{"formula": "4-atom Au cluster on the bare RuO2(110) surface", "case": "energetically best arrangement flat on the substrate", "xc": "PBEsol", "remark": "the slab's magnetism may be an artefact", "shortest Au-Au distance within the cluster [Å]": 2.53, "shortest distance to a surface O atom [Å]": 2.14, "net Bader charge on the cluster [e]": 0.61, "net Hirshfeld spin moment on the cluster [μB]": 0.0, "adhesion energy against the free cluster frozen in this shape (positive if bound) [eV]": 5.22}
{"formula": "Au_2 adsorbed on the (2×1) O/W(110) surface with 0.50 ML O in triply coordinated sites", "case": "energetically best arrangement flat on the substrate", "xc": "r²SCAN+rVV10", "shortest Au-Au distance within the cluster [Å]": 2.83, "shortest distance to a surface W atom [Å]": 2.72, "net Bader charge on the cluster [e]": -0.65, "net Hirshfeld spin moment on the cluster [μB]": 0.0, "adhesion energy against the free cluster frozen in this shape (positive if bound) [eV]": 5.15}
{"formula": "Au_4/F-TiN(111) (full F layer on the next N sites)", "case": "energetically best arrangement flat on the substrate", "xc": "r²SCAN+rVV10", "remark": "an idealized termination", "shortest Au-Au distance within the cluster [Å]": 2.61, "shortest distance to a surface F atom [Å]": 3.15, "net Bader charge on the cluster [e]": 0.00, "net Hirshfeld spin moment on the cluster [μB]": 0.0, "adhesion energy against the free cluster frozen in this shape (positive if bound) [eV]": 0.74}